Simulation summary

[r2SCAN] CuZr2H2 [I4/mmm, no. 139]: resistivity times mean free path, ρλ (along c) = 13.69 10⁻¹⁶ Ω m²
[PBEsol] ZnPdSrBa [R3m, no. 160], in the BaSrPdAl lattice: resistivity times mean free path, ρλ (along c) = 33.15 10⁻¹⁶ Ω m²
[r2SCAN] Pt2Zn2Ga [P-3m1]: resistivity times mean free path, ρλ (along c) = 11.88 10⁻¹⁶ Ω m²
[PBEsol] Ni2PdPtSi2 [P3m1, no. 156]: resistivity times mean free path, ρλ (along c) = 10.62 10⁻¹⁶ Ω m²
[r2SCAN] Cu2MgBaSi2 [P-3m1, no. 164] (remark: doubtful: two programs disagree under PBEsol): resistivity times mean free path, ρλ (along c) = 19.60 10⁻¹⁶ Ω m²
[r2SCAN] W2Ge3 [I4/mmm, no. 139]: resistivity times mean free path, ρλ (along c) = 15.56 10⁻¹⁶ Ω m²
[r2SCAN] RhMoTiTa [P4mm, no. 99]: resistivity times mean free path, ρλ (along c) = 36.30 10⁻¹⁶ Ω m²
[PBEsol] AlZnTa [P4/nmm, no. 129], in the TaAuAl lattice: resistivity times mean free path, ρλ (along c) = 22.36 10⁻¹⁶ Ω m²